Calculated properties

Pt₆GaSn (I4̄2m, No. 121) by r2SCAN meta-GGA => reflectance (450 nm) 62 %, reflectance (550 nm) 64 %, reflectance (633 nm) 63 %, reflectance (650 nm) 62 %